Computed values

Q: What does optB86b-vdW give for WSBr4 (I4)?
A: The magnetic moment is 0.00 μB/atom.

Task: estimate the linear response in PBEsol result for LaBN (Cmcm).
Answer: electron-phonon coupling λ 0.61

Q: What does Boltzmann equation in PET-OMat, on a structure that the potential relaxed and DFT didn't give for BaNiF6 (R-3) (temperature: 300)?
A: The share of the lattice thermal conductivity that is tunnelling between modes at 300 K by the Boltzmann equation in a learned potential is 8 %, the share of the heat-carrying phonons' scattering that is by four-phonon collisions at 300 K by the Boltzmann equation in a learned potential is 27 % and the free path beyond which half of the heat is carried at 300 K by the Boltzmann equation in a learned potential is 7.7 nm.

Q: What does r2SCAN+U+rVV10 give for O1-NiO₂ (No. 164) (temperature: 300)?
A: The lattice thermal conductivity in its best direction at 300 K by the Boltzmann equation in r2SCAN is 415.16 W/(m K), the lattice thermal conductivity in r2SCAN at 300 K in the worst direction is 5.39 W/(m K), the ratio of the lattice thermal conductivity in r2SCAN at 300 K in the best direction to that in the worst is 77.1, the mean lattice thermal conductivity with one isotope of each element at 300 K by the Boltzmann equation in r2SCAN is 339.57 W/(m K), the mean width of the phonons, as a share of their frequency, at 300 K by the Boltzmann equation in r2SCAN is 0.2 % and the free path beyond which half of the heat is carried at 300 K by the Boltzmann equation in r2SCAN is 199.0 nm.